DFT results

1. amorphous In-Ga-Zn-O (In:Ga:Zn = 2:1:2), O atom (bonded to 1 In, 1 Ga and 2 Zn; 2.85 Å from the defect) at interstitial H (charge +1; as a hydroxyl; nearest metals Zn at 2.4 Å, In at 2.5 Å, Ga at 2.5 Å, Ga at 2.5 Å and Zn at 2.6 Å): LAK on r2SCAN geometries (remark: such values missed their lab check; a learned potential made the glass; the sign means little, as η is near 1) ¹⁷O quadrupole coupling constant (C_Q) -2.49 MHz
2. a 4-atom W cluster on a free monolayer of MoS2, with one top S in 16 missing, unreacted with the surface: HSE06+D3(BJ)//r2SCAN+rVV10 (remark: the same calculation in r2SCAN+rVV10 missed its lab check; rests on an intact structure that is metastable against reacting with the surface; the flat form isn't level) energy of the heaped or upright form less the flat-lying form -0.72 eV
3. Ir(111) surface with a 1/4 ML (2×2) oxygen overlayer in fcc hollow sites, C atom (in C14H17Ru; bonded to 2 H and 2 C; one of 2 alike) of the adsorbed product of the step Ru(EtCp)2 → C14H17Ru* + H* (Ru(EtCp)2 dissociates at a C-H bond of an ethyl's CH3), adsorbed at an areal density of 0.98/nm²: PBEsol ΔSCF on r2SCAN+rVV10 geometries (remark: not checked against measurements; the product may have lower forms) core-level C 1s binding-energy shift (relative to C bonded to 2 H and 2 C in gaseous Ru(EtCp)2, after adding the adsorbate-free surface's work function) -1.04 eV
4. gaseous OsCp2⁺, doublet, cation of: bis(cyclopentadienyl)osmium: ωB97X-D3(BJ) Os Hirshfeld charge 0.32 e, Hirshfeld group charge q(Cp) per ligand 0.34 e, unpaired spin population on osmium from Hirshfeld analysis 0.88, Hirshfeld spin population on each cyclopentadienyl ligand 0.06
5. individual Au adatom at the Cu(111) B-step with triangular microfacets: PBEsol (remark: the same calculation in r2SCAN+rVV10 missed its lab check on barriers) E_a for hopping on the upper terrace 0.061 eV, hop barrier for an adatom attached at the step's foot, moving along the step 0.450 eV, barrier for adatom descent by rolling over the step edge, from the upper-edge site 0.461 eV, Ehrlich–Schwoebel barrier for hopping (step-descent saddle energy minus terrace saddle energy) 0.321 eV, downhill exchange barrier at the step, from the upper edge 0.207 eV, additional step-edge barrier for exchange descent, taken as descent saddle energy minus terrace saddle energy 0.068 eV
6. tungsten monocarbide [P-6m2, hexagonal], vacancy-mediated nickel diffusion, on the W sublattice, in a pair with one W vacancy: optB86b-vdW on r2SCAN geometries (remark: not checked against measurements) binding energy of the solute–vacancy pair (positive values mean binding) 0.52 eV
7. indium gallium zinc oxide [P2/m, monoclinic], native oxygen interstitial, ordered cation distribution, stable (not metastable) configuration for each charge state: DD-r2SCAN (remark: not checked against measurements) (+/0) thermodynamic transition level above the valence band edge 1.24 eV, pressure dependence of the (+1/0) level above E_V, d(E_T − E_V)/dP -21 meV/GPa, pressure dependence of the (+1/0) level depth below E_C, d(E_C − E_T)/dP 44 meV/GPa
8. gaseous Co(CNMe), name: (methyl isocyanide)cobalt: ωB97M-V//ωB97X-D3(BJ) (remark: not checked against measurements; spin-contaminated) adiabatic ionization potential 5.48 eV